DFT results

We ran DFT-PBEsol on the (100) face of monoclinic La5P4Sb in C2/m (slab thickness = 18.6 Å) and found that its work function is 2.84 eV. When tetragonal SrFeCoSi2 in I-4m2 is calculated with DFT-PBEsol (remark: without LO-TO splitting), the top optical phonon is 421 cm⁻¹. When the (11-20) face of trigonal Mo3Co2NiSi3 in P3m1 (slab thickness = 5.7 Å) is calculated with DFT-PBEsol, the density of states within about 0.2 eV of the Fermi level is 0.844 states/eV per atom. When tetragonal CuAlSnSe4 in I-4 is calculated with DFT (r2SCAN), the lattice constant a is 5.609 Å and the lattice constant c is 11.19 Å. When the (100) face of orthorhombic lanthanum yttrium oxide in Pnma (slab thickness = 12.1 Å) is calculated with DFT (r2SCAN), the electron affinity is 1.77 eV. When an iridium substitutional on palladium in monoclinic Cs2PdSb2 in C2/c (1 in every 6 substituted) is calculated with DFT-PBEsol, the substitution energy is 1.74 eV. We ran HISS on tetragonal MgCd7Te8 in I-42m and found that its computed widest gap near the Fermi level is 2.053 eV and its computed gap between filled and empty levels is 2.053 eV. We ran DFT (r2SCAN) on a sheet of orthorhombic ScInTe3 in Cmc21 (1-layer) and found that its electron affinity is 4.58 eV. We ran hybrid DFT (HSE06) on the (010) surface of Fe3Al2 in Fdd2 (12.3 Å film) and found that its computed band gap is 0.00 eV. When a neutral Cu-on-Co antisite in CoNi3Cu4 in P-4m2 (32-atom cell) is calculated with DFT (r2SCAN), the density of states within about 0.4 eV of the Fermi level is 0.804 states/eV per atom, the spin polarisation near the Fermi level is -54.56 %, the net spin moment of the cell is 10.93 μB and the largest spin moment on one atom is 1.997 μB. We ran DFT-PBEsol on monoclinic K2BaCd2Te4 in C2/m (remark: doubtful) and found that its hole mass (harmonic mean over directions) is 0.656 m_e. When Mg2CdS2Se in Cmc21 is calculated with OFR2, the hole mass (harmonic mean over directions) is 0.653 m_e.